1. rock-salt FRb: r²SCAN+D3 TO phonon at Γ 165 cm⁻¹; vs observed: zone-centre TO phonon = 156 cm⁻¹ (infrared reflectivity oscillator fit)
2. FLi: PET-OMAD, harmonic, on a structure that the potential relaxed and DFT didn't TO phonon at Γ 286 cm⁻¹; vs observed: zone-centre TO phonon = 307 cm⁻¹ (cubic)
3. B1 INa: RPBE TO phonon at Γ 85.1 cm⁻¹; vs observed: zone-centre TO phonon = 117 cm⁻¹ (infrared reflectivity oscillator fit)
4. zinc-blende AlN: PET-MAD, harmonic, on a structure that the potential relaxed and DFT didn't TO phonon at Γ 661 cm⁻¹; vs observed: zone-centre TO phonon = 651 cm⁻¹ (zincblende)
5. zinc-blende BP (F-43m): optB86b-vdW TO phonon at Γ 801 cm⁻¹; vs observed: zone-centre TO phonon = 823 cm⁻¹ (sphalerite)
6. CoLi3MnNiO6 (C2): DFT-PBE (remark: the highest polar mode's) TO phonon at Γ 564 cm⁻¹
7. AlAs: r²SCAN+rVV10 TO phonon at Γ 360 cm⁻¹; vs observed: zone-centre TO phonon = 360.9 cm⁻¹ (Raman)
8. S3SnZr (Pnma): PBE0 (remark: the highest polar mode's) TO phonon at Γ 342 cm⁻¹
9. ilmenite-type MgO3Ti: PBE+D3 (remark: the highest polar mode's) TO phonon at Γ 699 cm⁻¹
10. zircon-type LuO4V (I4_1/amd): DFT (LDA) (remark: the highest polar mode's) TO phonon at Γ 846 cm⁻¹
11. galena (PbS) (Fm-3m): RPBE (remark: negative for an imaginary frequency, so the structure is unstable in this method) TO phonon at Γ -26.7 cm⁻¹; vs observed: zone-centre TO phonon = 8.2 meV (far-infrared reflection)
12. YAG (Y3Al5O12) (Ia-3d): PBE+D3 (remark: the highest polar mode's) TO phonon at Γ 774 cm⁻¹